First-principles data

| Crystal | Space group | Case | Theory | Work function [eV] |
|---|---|---|---|---|
| Zr₂Nb₄Mn₇(0001) surface | R3̄m, no. 166 | spin-unpolarized | GGA-PBEsol | 2.98 |
| LuCr2Ga4 | I4/mmm | (101) surface | GGA-PBEsol | 4.68 |
| Fe₁₃Si₂(010) surface | P1̄, no. 2 | - | r²SCAN | 4.29 |
| Sc₂Au₄ZnAl(101̄2) surface | P3̄m1, no. 164 | - | r²SCAN | 3.99 |
| Ti3Sn | Pm-3n | (210) surface | r²SCAN | 4.02 |
| Ti₂Mn₃Al(112̄2) surface | P6₃/mmc, no. 194 | spin-unpolarized | GGA-PBEsol | 4.30 |
| FeV₂S₄(201̄) surface | C2/m, no. 12 | - | r²SCAN | 5.06 |
| Mn2Rh2H | Cmce | (010) surface | r²SCAN | 4.49 |
| NiTi₆N₇(213̄1) surface | R3̄, no. 148 | - | r²SCAN | 3.98 |
| MnCr₂VTe₆(21̄1̄6) surface | R3̄, no. 148 | - | r²SCAN | 5.12 |
| tetragonal Mn2B | I4/mcm | (310) surface | r²SCAN | 4.23 |
| K₆Hg₃PbSn₂(001) surface | Cmcm, no. 63 | - | r2SCAN+rVV10 | 1.38 |
| Co₂TiSi(101) surface | Pnma, no. 62 | - | r²SCAN | 3.80 |
| Ta2RuSi | P42/n | (120) surface | r²SCAN | 4.41 |
| Ba₃Sn₄Ge₂(112̄0) surface | P3m1, no. 156 | - | r²SCAN | 3.54 |
| La₂Th₃(001) surface | Immm, no. 71 | - | r2SCAN+rVV10 | 2.71 |